Calculated properties

Cl-covered Si(001)-2×1, reaction SiH2(g) + Cl* → SiH2Cl* (insertion in a surface bond) at a surface Ge atom next to Si, 2.36 nm² cell by r2SCAN+rVV10 -> Si–Ge distance for the bond formed in the reaction, in the product 2.40 Å, Si–Cl distance for the bond formed in the reaction, in the product 2.04 Å
otherwise H-covered Ge(110), reaction SiH3CH3(g) → SiH2CH3* + H* (dissociative adsorption) at two bonded surface atoms (bare Ge and bare Ge), 1.36 nm² cell by r2SCAN+rVV10 -> Si–Ge distance for the bond formed in the reaction, in the product 2.39 Å, H–Ge distance for the bond formed in the reaction, in the product 1.54 Å